{"compound": "diffusion of the Al vacancy along the Σ5 (310)[001] symmetric tilt grain boundary in θ-CuAl2", "method": "RPBE", "remark": "not checked against measurements", "E_seg relative to the same defect in bulk CuAl2 (negative = bound) [eV]": -0.77}